- wurtzite ZnO in P63mc, Cu on Zn's site: r2SCAN with HSE06 band edges (remark: such peaks were too low in GaN; this method missed its lab check on levels) emission peak if radiative (electron capture at charge +1) 1.23 eV